TiPt2S2Se4 [P-3m1] by DFT (LDA) (remark: doubtful: it includes the strain energy of another functional's geometry) => formation energy -0.70 eV/atom
Eu2STe [P4/mmm] by DFT-PBEsol => formation energy -1.86 eV/atom
rubidium tin telluride (RbSnTe2) [I4/mcm] by hybrid DFT (HSE06) (remark: doubtful: it includes the strain energy of another functional's geometry) => formation energy -0.60 eV/atom
strontium aluminum phosphide (SrAl2P2) [P63/mmc] by DFT (r2SCAN) => formation energy -0.86 eV/atom